Calculated properties

Task: estimate the r2SCAN result for Y2FeCu (space group Amm2).
Answer: max. atomic-sphere spin moment m_s 2.61 μ_B

Task: estimate the r2SCAN result for B2 Nb1 Zr1 (space group Amm2).
Answer: elastic tensor component C11 481 GPa, elastic tensor component C12 115 GPa, elastic tensor component C13 122 GPa, elastic tensor component C22 428 GPa, elastic tensor component C23 130 GPa and elastic tensor component C33 342 GPa

Task: estimate the r2SCAN result for Sc2InGa (space group P4/mmm).
Answer: average interband ε₂ between 800 and 2500 nm 28

Q: What does r²SCAN+rVV10 shifted to the HSE06 gap give for C12H28Cd3N30O2 (space group C2)?
A: The zero-frequency electronic refractive index is 1.74, the electronic dielectric constant is 3.04, the 589 nm refractive index is 1.77, the optical birefringence (λ → ∞) is 0.132, the birefringence at 589 nm is 0.139 and the Abbe number is 38.